DFT results

When the reaction of Hf(CH3O)4 with Si2H6 to form Hf(CH3O)3(SiH3) and SiH3OCH3 in the gas phase is calculated with ωB97M-V//ωB97X-D3(BJ) (remark: not checked against measurements), the 298 K activation enthalpy for the singlet channel measured from the separated-reactant asymptote is 76.5 kJ mol⁻¹.
When the gas-phase reaction Co(MeCp)(CO)2 + H2 → CoH(CO)2 + MeCpH is calculated with ωB97M-V//PBE0-D3(BJ) (remark: not checked against measurements; the products need a change of spin; oxidative addition wasn't searched), the enthalpy of activation, ΔH‡, at T = 298 K for a single step, with separated reactants as the zero of enthalpy is 206.6 kJ mol⁻¹, the Gibbs free energy of activation at 298 K and 1 bar (one step, relative to separated reactants) is 242 kJ mol⁻¹, the Gibbs free energy of activation at 500 K and 1 bar (one step, relative to separated reactants) is 266 kJ mol⁻¹ and the Gibbs free energy of activation at 700 K and 1 bar (one step, relative to separated reactants) is 291 kJ mol⁻¹.
When the vapor-phase conversion of Rh(CH2CHCH2)(CO)2 into RhH(CH2CHCH2)Cl(CO)2 via HCl oxidative addition is calculated with ωB97M-V//ωB97X-D3(BJ) (remark: this method missed its lab check on activation energies), the 298 K activation enthalpy for the singlet channel measured from the separated-reactant asymptote is 55.6 kJ mol⁻¹.
When the gas-phase abstraction TiCl4 + SiCl3 → TiCl3 + SiCl4 is calculated with PW6B95-D3(BJ)//ωB97X-D3(BJ) (remark: the same calculation in ωB97M-V missed its lab check on activation energies), the enthalpy of the doublet transition state relative to the separated reactants at 298 K is -10.7 kJ mol⁻¹.
We ran CCSD(T)//PBE0-D3(BJ) on the gas-phase reaction As(OiPr)3 → As(OH)(OiPr)2 + propene (remark: not checked against measurements) and found that its ΔH‡ (298 K), one step is 246.8 kJ mol⁻¹.
When the gas-phase proton-transfer reaction TiF4 + H2O2 → Ti(OOH)F3 + HF is calculated with PW6B95-D3(BJ)//ωB97X-D3(BJ) (remark: the same calculation in ωB97M-V missed its lab check on activation energies), the 298 K activation enthalpy for the singlet channel measured from the separated-reactant asymptote is 25.8 kJ mol⁻¹.
When the gas-phase abstraction Rh(Me-amd)(CO)2 + H → Rh(CH3NC(CH3)NCH2)(CO)2 + H2 (Me-amd: N,N'-dimethylacetamidinate) is calculated with PBE0-D3(BJ)//ωB97X-D3(BJ) (remark: the same calculation in ωB97M-V missed its lab check on activation energies), the enthalpy of the doublet transition state relative to the separated reactants at 298 K is -3.5 kJ mol⁻¹.
When the gas-phase reaction V(NtBu)(OtBu)3 → V(NtBu)(OH)(OtBu)2 + Me2C=CH2 is calculated with r2SCAN-D4//PBE0-D3(BJ) (remark: not checked against measurements), the ΔH‡ (298 K), one step is 199.4 kJ mol⁻¹.
When the gas-phase reaction PH2F → PH + HF is calculated with CCSD(T)//PBE0-D3(BJ) (remark: not checked against measurements; the products need a change of spin), the ΔH‡ (298 K), one step is 309.8 kJ mol⁻¹.
We ran CCSD(T)//ωB97X-D3(BJ) on the gas-phase silylation AlF3 + SiH4 → Al(SiH3)F2 + HF (remark: not checked against measurements) and found that its 298 K activation enthalpy for the singlet channel measured from the separated-reactant asymptote is 167.5 kJ mol⁻¹.
We ran PBE0-D3(BJ)//ωB97X-D3(BJ) on the gas-phase reaction SiCl(CH3)3 + Si(OH)(CH3)(OSiH3)2 → Si(CH3)(OSiH3)2(OSi(CH3)3) + HCl (second reactant: a molecular model of a silanol beside a methyl; surface modeled: a low-k organosilicate) (remark: not checked against measurements) and found that its 298 K activation enthalpy for the singlet channel measured from the separated-reactant asymptote is 93.6 kJ mol⁻¹.
We ran r2SCAN-D4//ωB97X-D3(BJ) on the gas-phase abstraction AlF3 + CH3 → AlF2 + CH3F (remark: the same calculation in ωB97M-V missed its lab check on activation energies; the saddle lies below the separated products) and found that its enthalpy of the doublet transition state relative to the separated reactants at 298 K is 176.8 kJ mol⁻¹.
We ran CCSD(T)//ωB97X-D3(BJ) on the formation of PtCl(CO)2 and CH3Cl from PtCl2(CO)2 and CH3 via gas-phase abstraction (remark: the same calculation in ωB97M-V missed its lab check on activation energies; strong spin-orbit coupling is left out; its basis overbinds saddles with such heavy atoms, so the barrier is probably too low) and found that its enthalpy of the doublet transition state relative to the separated reactants at 298 K is 62.3 kJ mol⁻¹.
When the gas-phase reaction TiCp(NMe2)3 + HF → TiF(NMe2)3 + CpH is calculated with ωB97M(2)//PBE0-D3(BJ) (remark: not checked against measurements; the barrier from the reactants' complex may be much higher), the enthalpy of activation, ΔH‡, at T = 298 K for a single step, with separated reactants as the zero of enthalpy is 53.2 kJ mol⁻¹.
When the gas-phase reaction SeH(SMe) → Se + MeSH is calculated with PBE0-D3(BJ) (remark: not checked against measurements; the saddle lies below the separated products; the products need a change of spin), the ΔH‡ (298 K), one step is 135.9 kJ mol⁻¹ and the ΔS^‡ for one step at 298 K, 1 bar is -4 J/(mol K).
When the gas-phase reaction P(iBu)3 → PH(iBu)2 + Me2C=CH2 is calculated with r2SCAN-D4//PBE0-D3(BJ) (remark: not checked against measurements), the ΔH‡ (298 K), one step is 280.3 kJ mol⁻¹.
When the gas-phase reaction TaH5 + NH3 → TaH4(NH2) + H2 is calculated with PBE0-D3(BJ)//ωB97M-V (remark: not checked against measurements; the reactants first form a complex; the barrier from the reactants' complex may be much higher), the enthalpy of activation, ΔH‡, at T = 298 K for a single step, with separated reactants as the zero of enthalpy is -48.9 kJ mol⁻¹.
When the gas-phase reaction Ni(Me-amd)2 → NiH(Me-amd) + CH3NC(CH3)NCH2 (Me-amd: N,N'-dimethylacetamidinate) is calculated with r2SCAN+rVV10//ωB97M-V (remark: the same calculation in ωB97M-V missed its lab check on main-group barriers; the saddle lies below the separated products; a bond opens before this saddle, over an unknown barrier; the products need a change of spin), the enthalpy of activation at 298 K for a single step is 110.3 kJ mol⁻¹.
When the gas-phase protolysis MoH2Cp2 + CH3OH → MoH2(CH3O)Cp + CpH is calculated with ωB97M-V//ωB97X-D3(BJ) (remark: this method missed its lab check on activation energies), the 298 K activation enthalpy for the singlet channel measured from the separated-reactant asymptote is 171.9 kJ mol⁻¹.
When the gas-phase reaction Cu(dmap)2 + HF → CuF(dmap) + Hdmap (dmap: 1-dimethylamino-2-propoxo) is calculated with r2SCAN-D4//PBE0-D3(BJ) (remark: not checked against measurements; the saddle lies below the separated products; the reactants first form a complex; the barrier from the reactants' complex may be much higher), the enthalpy of activation, ΔH‡, at T = 298 K for a single step, with separated reactants as the zero of enthalpy is -62.4 kJ mol⁻¹.
When the gas-phase reaction SiH3Cl → SiH2 + HCl is calculated with r2SCAN+rVV10//ωB97M-V (remark: the same calculation in ωB97M-V missed its lab check on main-group barriers; the saddle lies below the separated products), the enthalpy of activation at 298 K for a single step is 290.3 kJ mol⁻¹.
We ran PBE0-D3(BJ)//ωB97X-D3(BJ) on the gas-phase protolysis MoCp(CO)2(NO) + N2H4 → Mo(NH2NH)(CO)2(NO) + CpH (remark: the same calculation in ωB97M-V missed its lab check on activation energies; the saddle lies below the separated products) and found that its 298 K activation enthalpy for the singlet channel measured from the separated-reactant asymptote is 99.9 kJ mol⁻¹.
When the gas-phase reaction Ta(NtBu)(NMe2)3 + HF → Ta(NtBu)F(NMe2)2 + HNMe2 is calculated with PBE0-D3(BJ) (remark: not checked against measurements; the reactants first form a complex; the barrier from the reactants' complex may be much higher), the enthalpy of activation, ΔH‡, at T = 298 K for a single step, with separated reactants as the zero of enthalpy is -32.3 kJ mol⁻¹ and the activation entropy at 298 K and 1 bar for a single step, relative to separated reactants is -143 J/(mol K).
When the gas-phase reaction SiH3N(C(CH3)(NCH(CH3)2))(CH(CH3)2) → SiHN(C(CH3)(NCH(CH3)2))(CH(CH3)2) + H2 is calculated with r2SCAN-D4//PBE0-D3(BJ) (remark: the same calculation in ωB97M-V missed its lab check on main-group barriers), the enthalpy of activation at 298 K for a single step is 207.7 kJ mol⁻¹.
When the gas-phase reaction AgCp + H2O → Ag(OH) + CpH is calculated with r2SCAN-D4//PBE0-D3(BJ) (remark: not checked against measurements; the saddle lies below the separated products; the barrier from the reactants' complex may be much higher), the enthalpy of activation, ΔH‡, at T = 298 K for a single step, with separated reactants as the zero of enthalpy is 4.3 kJ mol⁻¹.
We ran PBE0-D3(BJ) on the gas-phase reaction Mo((CH3)3CN)2(N(CH3)2)2 → Mo((CH3)3CN)2(CH3NCH2) + HN(CH3)2 (remark: the same calculation in ωB97M-V missed its lab check on main-group barriers; the saddle lies below the separated products) and found that its enthalpy of activation at 298 K for a single step is 156.2 kJ mol⁻¹ and its activation entropy ΔS‡ at 298 K, 1 bar, one step is -20 J/(mol K).
When the gas-phase abstraction Ti(N(CH3)2)4 + CH3 → Ti(CH3NCH2)(N(CH3)2)3 + CH4 is calculated with r2SCAN-D4//ωB97X-D3(BJ) (remark: the same calculation in ωB97M-V missed its lab check on activation energies), the enthalpy of the doublet transition state relative to the separated reactants at 298 K is 13.6 kJ mol⁻¹.
When the gas-phase reaction CoHI → Co + HI is calculated with PBE0-D3(BJ)//ωB97M-V (remark: not checked against measurements; the saddle lies below the separated products; spin-orbit coupling is treated only roughly), the ΔH‡ (298 K), one step is 193.7 kJ mol⁻¹.
We ran PBE0-D3(BJ)//ωB97X-D3(BJ) (ωB97X-V for some structures) on the gas-phase reaction Ru(C6H6) + Si(OH)(NH2)3 → RuH(OSi(NH2)3)(C6H6) (second reactant: a molecular model of a silanol on nitride; surface modeled: silicon nitride) (remark: not checked against measurements; another of the model's groups binds in the highest saddle, which may lie too low) and found that its 298 K activation enthalpy for the singlet channel measured from the separated-reactant asymptote is -73.1 kJ mol⁻¹.
We ran ωB97M-V//PBE0-D3(BJ) on the gas-phase reaction ZrCp(NMe2)3 + HF → ZrF(NMe2)3 + CpH (remark: not checked against measurements; the barrier from the reactants' complex may be much higher) and found that its enthalpy of activation, ΔH‡, at T = 298 K for a single step, with separated reactants as the zero of enthalpy is 34.7 kJ mol⁻¹, its Gibbs free energy of activation at 298 K and 1 bar (one step, relative to separated reactants) is 77 kJ mol⁻¹, its Gibbs free energy of activation at 500 K and 1 bar (one step, relative to separated reactants) is 106 kJ mol⁻¹ and its Gibbs free energy of activation at 700 K and 1 bar (one step, relative to separated reactants) is 136 kJ mol⁻¹.
We ran CCSD(T)//PBE0-D3(BJ) on the gas-phase reaction RuCp(allyl)(CO) + NH3 → RuCp(NH2)(CO) + propene (remark: not checked against measurements; the barrier from the reactants' complex may be much higher) and found that its enthalpy of activation, ΔH‡, at T = 298 K for a single step, with separated reactants as the zero of enthalpy is 109.7 kJ mol⁻¹.
We ran PW6B95-D3(BJ)//ωB97X-D3(BJ) on the gas-phase reaction Ru(chd)(CO)2 + Si(OH)(CH3)(OSiH3)2 → RuH(OSi(CH3)(OSiH3)2)(chd)(CO)2 (second reactant: a molecular model of a silanol beside a methyl; surface modeled: a low-k organosilicate; chd: 1,3-cyclohexadiene) (remark: not checked against measurements; part of the path wasn't followed, so the barrier may be higher) and found that its 298 K activation enthalpy for the singlet channel measured from the separated-reactant asymptote is 67.9 kJ mol⁻¹.